Simulation summary

Within r2SCAN shifted to the HSE06 gap, RbK3P2O7 (C2221, No. 20) is found to have a refractive index n (λ → ∞) of 1.52, an optical permittivity ε_opt of 2.32, a n at 589 nm of 1.53, a birefringence Δn at long wavelengths of 0.007, a double refraction for 589 nm light of 0.007 and a V-number of 76.

Rb2HgB9Se9 (P-1, No. 2) was studied in r2SCAN shifted to the HSE06 gap, where its refractive index n (λ → ∞) equals 2.12, its optical permittivity ε_opt equals 4.51, its n at 589 nm equals 2.24, its birefringence Δn at long wavelengths equals 0.179, its double refraction for 589 nm light equals 0.229 and its V-number equals 12.

SrHfS3 (R-3, No. 148) was studied in r2SCAN+rVV10 shifted to the HSE06 gap, where its refractive index n (λ → ∞) equals 2.38, its optical permittivity ε_opt equals 5.68, its n at 589 nm equals 2.53, its birefringence Δn at long wavelengths equals 0.024, its double refraction for 589 nm light equals 0.031 and its V-number equals 12.

Within r2SCAN+rVV10 shifted to the HSE06 gap, C17H23NO4 (P1, No. 1) is found to have a refractive index n (λ → ∞) of 1.67, an optical permittivity ε_opt of 2.79, a n at 589 nm of 1.69, a birefringence Δn at long wavelengths of 0.114, a double refraction for 589 nm light of 0.127 and a V-number of 44.

KLi2PSe4 (I-42m) was studied in r2SCAN+rVV10 shifted to the HSE06 gap, where its refractive index n (λ → ∞) equals 2.20, its optical permittivity ε_opt equals 4.86, its n at 589 nm equals 2.31, its birefringence Δn at long wavelengths equals 0.051, its double refraction for 589 nm light equals 0.058 and its direct-transition absorption onset at α = 1 × 10⁴ cm⁻¹ equals 3.32 eV.

Within r2SCAN+rVV10 shifted to the HSE06 gap, BiAsTe3 (P21/m, No. 11) is found to have a refractive index n (λ → ∞) of 5.01, an optical permittivity ε_opt of 25.1, a n at 589 nm of 5.40, a birefringence Δn at long wavelengths of 0.728, a double refraction for 589 nm light of 1.497 and a direct-transition absorption onset at α = 1 × 10⁴ cm⁻¹ of 1.17 eV.

CsAgBrCl (P4/nmm, No. 129) was studied in r2SCAN+rVV10 shifted to the HSE06 gap, where its refractive index n (λ → ∞) equals 1.80, its optical permittivity ε_opt equals 3.24, its n at 589 nm equals 1.84, its birefringence Δn at long wavelengths equals 0.022, its double refraction for 589 nm light equals 0.029 and its V-number equals 28.

Within r2SCAN shifted to the HSE06 gap, CsRuIO6 (P312, No. 149) is found to have a refractive index n (λ → ∞) of 2.08, an optical permittivity ε_opt of 4.35, a n at 589 nm of 2.72, a birefringence Δn at long wavelengths of 0.363, a double refraction for 589 nm light of 1.217 and a direct-transition absorption onset at α = 1 × 10⁴ cm⁻¹ of 2.04 eV.

Within r2SCAN+rVV10 shifted to the HSE06 gap, Zr2Te4O11Br2 (P-1, No. 2) is found to have a refractive index n (λ → ∞) of 2.13, an optical permittivity ε_opt of 4.54, a n at 589 nm of 2.22, a birefringence Δn at long wavelengths of 0.214, a double refraction for 589 nm light of 0.256 and a V-number of 18.

Within r2SCAN+rVV10 shifted to the HSE06 gap, Cr2S2BrCl (Pmm2, No. 25) is found to have a refractive index n (λ → ∞) of 2.62, an optical permittivity ε_opt of 6.84, a n at 589 nm of 3.18, a birefringence Δn at long wavelengths of 0.563, a double refraction for 589 nm light of 1.564 and a direct-transition absorption onset at α = 1 × 10⁴ cm⁻¹ of 1.83 eV.

C3H6ClN3 (P21/c, No. 14) was studied in r2SCAN+rVV10 shifted to the HSE06 gap, where its refractive index n (λ → ∞) equals 1.67, its optical permittivity ε_opt equals 2.80, its n at 589 nm equals 1.70, its birefringence Δn at long wavelengths equals 0.093, its double refraction for 589 nm light equals 0.101 and its V-number equals 39.

Within r2SCAN shifted to the HSE06 gap, CsKSb2O4 (C2, No. 5) is found to have a refractive index n (λ → ∞) of 1.85, an optical permittivity ε_opt of 3.43, a n at 589 nm of 1.91, a birefringence Δn at long wavelengths of 0.145, a double refraction for 589 nm light of 0.162 and a V-number of 20.

Within r2SCAN+rVV10 shifted to the HSE06 gap, C12H36Cl3CrO6S6 (R-3, No. 148) is found to have a refractive index n (λ → ∞) of 1.66, an optical permittivity ε_opt of 2.76, a n at 589 nm of 1.68, a birefringence Δn at long wavelengths of 0.010, a double refraction for 589 nm light of 0.010 and a V-number of 47.

Sr4N2Cl5 (Immm) was studied in r2SCAN+rVV10 shifted to the HSE06 gap, where its refractive index n (λ → ∞) equals 1.86, its optical permittivity ε_opt equals 3.45, its n at 589 nm equals 1.98, its birefringence Δn at long wavelengths equals 0.113, its double refraction for 589 nm light equals 0.337 and its direct-transition absorption onset at α = 1 × 10⁴ cm⁻¹ equals 2.27 eV.

Within r2SCAN+U shifted to the HSE06 gap, NaCd2MoF8 (Cmmm) is found to have a refractive index n (λ → ∞) of 1.54, an optical permittivity ε_opt of 2.37, a n at 589 nm of 1.55, a birefringence Δn at long wavelengths of 0.037, a double refraction for 589 nm light of 0.038 and a V-number of 51.

LaAgSnSe3 (P21/m) was studied in r2SCAN+rVV10 shifted to the HSE06 gap, where its refractive index n (λ → ∞) equals 3.13, its optical permittivity ε_opt equals 9.77, its n at 589 nm equals 3.82, its birefringence Δn at long wavelengths equals 0.209, its double refraction for 589 nm light equals 0.435 and its direct-transition absorption onset at α = 1 × 10⁴ cm⁻¹ equals 2.05 eV.

BaMnSiSe4 (P21/m, No. 11) was studied in r2SCAN+rVV10 shifted to the HSE06 gap, where its refractive index n (λ → ∞) equals 2.46, its optical permittivity ε_opt equals 6.06, its n at 589 nm equals 2.62, its birefringence Δn at long wavelengths equals 0.062, its double refraction for 589 nm light equals 0.054 and its direct-transition absorption onset at α = 1 × 10⁴ cm⁻¹ equals 2.91 eV.

Within r2SCAN shifted to the HSE06 gap, TaNbIr2Ge2 (Pm) is found to have a refractive index n (λ → ∞) of 4.01, an optical permittivity ε_opt of 16.1, a n at 589 nm of 4.89, a birefringence Δn at long wavelengths of 0.002, a double refraction for 589 nm light of 0.029 and a direct-transition absorption onset at α = 1 × 10⁴ cm⁻¹ of 2.16 eV.

Within r2SCAN shifted to the HSE06 gap, Ba2BiPdO6 (C2/m) is found to have a refractive index n (λ → ∞) of 2.46, an optical permittivity ε_opt of 6.03, a n at 589 nm of 2.45, a birefringence Δn at long wavelengths of 0.511, a double refraction for 589 nm light of 1.333 and a direct-transition absorption onset at α = 1 × 10⁴ cm⁻¹ of 1.70 eV.

Within r2SCAN+rVV10 shifted to the HSE06 gap, Ba6Bi2SbP (P21/c, No. 14) is found to have a refractive index n (λ → ∞) of 2.91, an optical permittivity ε_opt of 8.47, a n at 589 nm of 4.04, a birefringence Δn at long wavelengths of 0.099, a double refraction for 589 nm light of 0.278 and a direct-transition absorption onset at α = 1 × 10⁴ cm⁻¹ of 1.28 eV.

double perovskite Cs2AgAsBr6 was studied in r2SCAN+rVV10 shifted to the HSE06 gap, where its refractive index n (λ → ∞) equals 2.40, its optical permittivity ε_opt equals 5.77, its n at 589 nm equals 2.80, its direct-transition absorption onset at α = 1 × 10⁴ cm⁻¹ equals 2.63 eV, its calculated energy difference ΔE (absorption onset minus band gap) equals 1.24 eV and its direct-transition absorption onset at α = 10 × 10⁴ cm⁻¹ equals 2.63 eV.

Within r2SCAN+rVV10 shifted to the HSE06 gap, CsSrInBr6 (P312) is found to have a refractive index n (λ → ∞) of 1.71, an optical permittivity ε_opt of 2.94, a n at 589 nm of 1.75, a birefringence Δn at long wavelengths of 0.011, a double refraction for 589 nm light of 0.013 and a V-number of 27.

Within r2SCAN+U shifted to the HSE06 gap, Sr2Pb2CuFeO6 (Pnc2) is found to have a refractive index n (λ → ∞) of 2.37, an optical permittivity ε_opt of 5.64, a n at 589 nm of 2.56, a birefringence Δn at long wavelengths of 0.113, a double refraction for 589 nm light of 0.157 and a direct-transition absorption onset at α = 1 × 10⁴ cm⁻¹ of 2.77 eV.

Ca2InGaSe5 (Cmc21) was studied in r2SCAN+rVV10 shifted to the HSE06 gap, where its refractive index n (λ → ∞) equals 2.66, its optical permittivity ε_opt equals 7.06, its n at 589 nm equals 2.95, its birefringence Δn at long wavelengths equals 0.126, its double refraction for 589 nm light equals 0.228 and its direct-transition absorption onset at α = 1 × 10⁴ cm⁻¹ equals 2.28 eV.